Simulation summary

We ran r2SCAN on Ce2Ni2Zn (Immm) and found that its volume is 18.7 Å³/atom.
When InCdAuCa (Cmc21, No. 36) is calculated with r2SCAN, the volume is 23.4 Å³/atom.
We ran r2SCAN+rVV10 on Mo2TeSeS2 (P3m1, No. 156) and found that its volume is 20.4 Å³/atom.
When InMnPd2 (Pmmm, No. 47) is calculated with r2SCAN, the volume is 16.2 Å³/atom.
We ran r2SCAN on Rb2HfO4H2 (C2/m, No. 12) and found that its volume is 14.4 Å³/atom.
When MnZn3F8 (Cm, No. 8) is calculated with r2SCAN+U, the volume is 13.8 Å³/atom.
We ran r2SCAN on GaCr4W (F-43m, No. 216) and found that its volume is 12.6 Å³/atom.
When HgPSeS2 (P-1) is calculated with r2SCAN+rVV10, the volume is 24.3 Å³/atom.